Computed values

[HSE06] Ag2BeGeS4 [I-4]: calculated electronic band gap = 2.66 eV
[B3LYP] tetragonal Li5Al3B2Te10 [I-4, No. 82]: volume = 28.4 Å^3/atom
[r²SCAN+rVV10] rhombohedral Sr2Th2As3P [R-3m, No. 166], temperature: 300, grain: 50: phonon thermal conductivity along the c axis at 300 K from r2SCAN Boltzmann transport calculations = 5.93 W/m·K, r²SCAN+vdW ratio κph(50 nm grains)/κph(bulk) at 300 K = 45 %
[Boltzmann equation in the hybrid HSE06] monoclinic Li2NiGeO4 [C2/m, No. 12], temperature: 300 (remark: without scattering by spins): κl,avg (HSE06, T = 300 K) = 11.4 W/m·K, smallest principal value of the HSE06 BTE lattice thermal conductivity tensor at 300 K = 5.93 W/m·K, κL anisotropy (max/min) at 300 K from the HSE06 phonon BTE = 2.62
[r2SCAN] triclinic aluminum titanate [P-1, No. 2]: volume = 9.3 Å^3/atom
[r2SCAN] tetragonal CaAg2Si2 (1 1 2) [I4/mmm, No. 139]: work function = 4.23 eV
[r²SCAN+rVV10] cubic ScIrSb [F-43m, No. 216]: volume = 20.7 Å^3/atom
[r2SCAN] tetragonal ordered Hf0.5Zr0.5Al3 (1 1 8) [I4/mmm, No. 139]: work function = 4.15 eV